Calculated properties

r²SCAN+rVV10 gives the rubidium silver hafnium selenide RbAgHfSe3 (space group No. 11) a V/N of 26 Å^3/atom.
HSE06 predicts that Zn4TeSe2S (space group No. 160) has a computed band gap of 1.3 eV.
Boltzmann equation in r²SCAN predicts that ZnSiN2 (space group No. 122) (temperature: 300) has a directionally averaged lattice contribution to the thermal conductivity at room temperature (DFT, r2SCAN) of 54.1 W/m-K, a r2SCAN BTE phonon thermal conductivity κph in the direction of poorest heat conduction at room temperature of 52.26 W/m-K, a ratio of largest to smallest principal lattice thermal conductivity at room temperature from the phonon Boltzmann equation at the r²SCAN level of 1.11, a mean relative spectral width of the phonon modes at room temperature from Boltzmann transport theory at the r²SCAN level of 0.71 % and an off-diagonal fraction κOD/κL at room temperature (BTE, r2SCAN) of 0.34 %.
r2SCAN gives Na2InAlTe4 (space group I-4) a theoretical density of 4.02 g/cc, an E_hull (compound itself excluded from the hull) of -1 meV atom⁻¹ and a crystal binding energy relative to isolated atoms of 2.95 eV atom⁻¹.